Calculated properties

cubic rocksalt (B1) GaN with beryllium and zirconium substituting 4.17% and 4.17% of the cations, respectively, σ = 0, single SQS configuration, Ga44Be2Zr2N48 by r²SCAN (remark: not checked against measurements) => lattice constant a 4.241 Å
perovskite-type SrZrO3 in which hafnium replaces 6 of the zirconium atoms in 8 formula units, single SQS, zero stress, space group P21/m, pseudocubic axes a ≤ b ≤ c by GGA-PBEsol (remark: not checked against measurements) => lattice constant a 4.069 Å, lattice constant b 4.079 Å, lattice constant c 4.079 Å, volume per formula unit 67.71 Å³, mean bond angle at the anions that join octahedra 156.1 degrees, largest deviation of a cell angle from 90° 0.5 degrees
CaO:Be (rock salt, 8 Be_Ca in 16 f.u.), SQS, no configurational averaging, zero stress, space group: P1, pseudocubic axes: a ≤ b ≤ c by LDA (remark: not checked against measurements; the rock-salt cell is probably only metastable; the rock-salt cell is partly reconstructed) => lattice constant a 4.394 Å, lattice constant b 4.449 Å, lattice constant c 4.651 Å, volume per formula unit 22.70 Å³, largest deviation of a cell angle from 90° 2.7 degrees
(Mg, W)-codoped w-GaN with Mg on 12.5% and W on 4.17% of cation sites, σ = 0, single SQS configuration, Ga40Mg6W2N48 by GGA-PBEsol (remark: not checked against measurements) => lattice constant a 3.221 Å, lattice constant c 5.203 Å
rutile-type TiO2 with 1 La and 1 P substituted on the Ti sublattice per 16-formula-unit cell, lowest-energy configuration in the search, zero-stress geometry, symmetry P1, a ≤ b along the parent rutile axes by r²SCAN+rVV10 (remark: not checked against measurements; the rutile cell is partly reconstructed; the rutile cell can't hold a distortion that may lower it) => lattice constant a 4.620 Å, lattice constant b 4.686 Å, lattice constant c 3.008 Å, volume per formula unit 32.55 Å³, largest deviation of a cell angle from 90° 1.2 degrees
polar Pca2₁ phase of ZrO2 with 6.25 cat.% Sn, (111) epitaxial film, -2% biaxial strain, alloy modeled by one Zr30Sn2O64 SQS by r²SCAN+rVV10 (remark: not checked against measurements) => lattice constant a 5.227 Å, lattice constant b 5.019 Å, lattice constant c 5.047 Å
(110)-stacked superlattice of perovskite-structured CaTiO3 and CaZrO3, 1 cation planes alternating with 1, at zero stress, P21/c space group, pseudo-cubic axes ordered a ≤ b by GGA-PBEsol (remark: not checked against measurements) => lattice constant a 3.884 Å, lattice constant b 3.889 Å, lattice constant c 3.975 Å, volume per formula unit 60.01 Å³, mean bond angle at the anions that join octahedra 147.8 degrees, largest deviation of a cell angle from 90° 1.6 degrees
(Na, Nb) co-substituted perovskite SrTiO3 (1 Na on Sr sites and 1 Nb on Ti sites per 8 formula units), stress-free SQS, one configuration, sp. gr. Cm, pseudocubic c ≥ b ≥ a by r²SCAN+rVV10 (remark: not checked against measurements) => lattice constant a 3.900 Å, lattice constant b 3.906 Å, lattice constant c 3.906 Å, volume per formula unit 59.50 Å³, mean bond angle at the anions that join octahedra 169.9 degrees, largest deviation of a cell angle from 90° 0.1 degrees
planar-constrained hexagonal h-Zn0.67Mg0.33O doped with Ga on 8.33% of cation sites and charge-balanced by 4.17% cation vacancies, σ = 0, single SQS configuration, Zn26Mg16Ga4O48 by LDA (remark: not checked against measurements) => lattice constant a 3.394 Å, lattice constant c 4.295 Å
rutile TiO2 with 1 Ti replaced by Gd and 1 interstitial hydrogen in a supercell of 16 formula units, lowest-energy configuration in the search, zero-stress geometry, symmetry P1, a ≤ b along the parent rutile axes by GGA-PBEsol (remark: not checked against measurements; the rutile cell can't hold a distortion that may lower it) => lattice constant a 4.589 Å, lattice constant b 4.668 Å, lattice constant c 2.988 Å, volume per formula unit 32.00 Å³, largest deviation of a cell angle from 90° 1.0 degrees
zinc blende ZnS with Mg on 4.17% of the cation sites, stress-free, one quasi-random Zn46Mg2S48 cell by GGA-PBEsol (remark: not checked against measurements) => lattice constant a 5.368 Å
wurtzite Zn0.67Mg0.33O with Ca on 16.7% of the cation sites, stress-free, one quasi-random Zn24Mg16Ca8O48 cell by r²SCAN+rVV10 (remark: not checked against measurements) => lattice constant a 3.343 Å, lattice constant c 5.143 Å
rock salt Al0.75Sc0.25N with As on 4.17% of the anion sites, σ = 0, single SQS configuration, Al36Sc12N46As2 by r²SCAN (remark: not checked against measurements) => lattice constant a 4.241 Å
Ruddlesden-Popper Sr5Ti4O13 with 1 Sr replaced by La and 1 Ti replaced by Al per 2 formula units, lowest-energy arrangement among those sampled, no residual stress, space group P1, a ≤ b on the ideal Ruddlesden-Popper lattice by GGA-PBEsol (remark: not checked against measurements) => lattice constant a 3.869 Å, lattice constant b 3.869 Å, lattice constant c 35.775 Å, volume per formula unit 267.73 Å³, mean bond angle at the anions that join octahedra 174.0 degrees
zb-GaN:Li,Si with Li on 8.33% and Si on 16.7% of cation sites, σ = 0, single SQS configuration, Ga36Si8Li4N48 by r²SCAN+rVV10 (remark: not checked against measurements) => lattice constant a 4.433 Å
perovskite SrZrO3 with 1 Ce for Zr in 8 formula units, stress-free, space group P-1, pseudocubic axes a ≤ b ≤ c by GGA-PBEsol (remark: not checked against measurements) => lattice constant a 4.106 Å, lattice constant b 4.115 Å, lattice constant c 4.118 Å, volume per formula unit 69.57 Å³, mean bond angle at the anions that join octahedra 153.5 degrees, largest deviation of a cell angle from 90° 0.7 degrees